- reaction CHCCHCHCC* + O* → CCCHCHCC* + OH* on the Rh(100) surface: harmonic transition-state theory on r²SCAN+rVV10//rev-vdW-DF2 (remark: the same calculation in rev-vdW-DF2 missed its lab check on barriers) log10 of the forward rate constant in s⁻¹ (200 °C, per site at unit coverages) -1.6, log10 of the forward rate constant in s⁻¹ (300 °C, per site at unit coverages) 0.9, log10 of the forward rate constant in s⁻¹ (400 °C, per site at unit coverages) 2.7, log10 of the backward rate constant in s⁻¹ (300 °C, per site at unit coverages) 1.3
- bond-breaking step H2O2* → OOH* + hydrogen adatom on iridium (111) with a preadsorbed PF3 density of 2.9 nm⁻², in-plane cell area 1.03 nm²: harmonic transition-state theory on rev-vdW-DF2 (remark: this method missed its lab check on clean surfaces' barriers; may be too fast, as any rise to the separated fragments isn't counted; a reactant or product has no intact minimum; further bonds break past the saddle) log10 of the forward rate constant in s⁻¹ (200 °C) 7.5, log10 of the forward rate constant in s⁻¹ (300 °C) 8.4, log10 of the forward rate constant in s⁻¹ (400 °C) 9.0
- the reaction SiH3CH3* → CH3* + SiH3* on Si-terminated C54-TiSi2(111) precovered with 8.8 Br per nm², 1.36 nm² cell: harmonic transition-state theory on optB88-vdW//rev-vdW-DF2 (remark: the same calculation in rev-vdW-DF2 missed its lab check on clean surfaces' barriers; the surface itself rearranges; an adsorbed state may be short-lived; the layer has a lower arrangement that the search missed; the search may have missed a lower arrangement of the layer; may include a further rebuilding of the surface; the layer is metastable; only an estimate, as no saddle converged) log10 of the forward rate constant in s⁻¹ (200 °C) -15.9, log10 of the forward rate constant in s⁻¹ (300 °C) -11.5, log10 of the forward rate constant in s⁻¹ (400 °C) -8.5
- Al(CH3)F2* fragmentation step giving AlF2* + CH3* on a RuAl(110) slab with an Al/Ru mixed termination: harmonic transition-state theory on rev-vdW-DF2 (remark: this method missed its lab check on barriers) log10 of the forward rate constant in s⁻¹ (200 °C) 12.5, log10 of the forward rate constant in s⁻¹ (300 °C) 12.5, log10 of the forward rate constant in s⁻¹ (400 °C) 12.5, log10 of the backward rate constant in s⁻¹ (300 °C, per site at unit coverages) 11.3, log10 of the reaction probability per collision from the gas (300 °C) 0.0